Calculated properties

Q: What does SevenNet-l3i5 (machine-learned potential) give for tetragonal Sc3SnO (space group P4/mbm) (remark: doubtful)?
A: The modulus of rigidity (Hill average) is 52.93 GPa, the VRH-averaged elastic modulus E is 129.0 GPa, the C11 is 156.1 GPa, the C12 is 36.61 GPa, the C44 is 48.81 GPa and the isotropic Poisson ratio (VRH) is 0.219.